Computed values

When hydroxylated β-Ga2O3(010) (5.8 terminal + 5.8 bridging OH per nm²) with adsorbed PH3 (adsorbed without dissociation, 0.73/nm²) is calculated with r2SCAN+rVV10, the closest bonding distance of adsorbate P to surface Ga is 2.83 angstrom and the largest change in P-H bond length on adsorption is -0.008 angstrom.